Calculated properties

Within r2SCAN, MgZn₂O₃ (Pmm2) is found to have a cell length a of 3.232 angstrom, a b-axis lattice constant of 9.681 angstrom and a c of 4.525 angstrom.
Within PBEsol, a (100) slab of ThMn₂Ge₂ (I4/mmm) (6.0 Å film) is found to have a surface energy of 2.01 J/m2.
A (101̄0) slab of delafossite CuRhO₂ (R3̄m) (3.5 Å film) was studied in SCAN, where its vacuum work function equals 5.64 eV.
Within PBEsol, Sb at the Si position in titanium orthosilicate (F4̄3m) (1 in 4) is found to have a doped-site bond distance d_avg, averaged over the 4 nearest neighbours of 1.972 angstrom and a change in average atomic volume of -2.599 %.
Within r²SCAN+D3(BJ), a sheet of InGaSe2 (R3m) (2 layers) is found to have a theoretical VBM–CBM gap of 1.47 eV.
Within LDA, MgSnZn₄O₆ (Cm) is found to have a cell volume per atom of 12.2 A^3/atom.
N substituting for C in a sheet of C (1 in 32) was studied in PET-OMat-S (machine-learned potential), where its substitution energy equals 0.25 eV.
Within r²SCAN+D3(BJ), a sheet of HfZrSe2Te2 (P2/m) (2 layers) is found to have an energy of cleavage of 0.35 J/m2.
Mn at the Ti position in Hf₃TiC₄ (Cmmm) (1 in 4) was studied in r2SCAN (remark: doubtful: it includes the strain energy of another functional's geometry), where its substitution energy equals 3.01 eV.
Within PBE, the (111) surface of AuCd3 (Pm-3m) (9.8 Å film) (remark: doubtful) is found to have a DOS within ~0.2 eV of EF of 0.325 states/eV per atom.
A (112̄0) slab of SnGe₃ (P3m1) (4.2 Å film, hydrogen-capped) was studied in PBE, where its electron affinity χ equals 2.80 eV.
PdTaNbS₆ (Cm) was studied in LDA, where its DOS within ~0.2 eV of EF equals 0.157 states/eV per atom.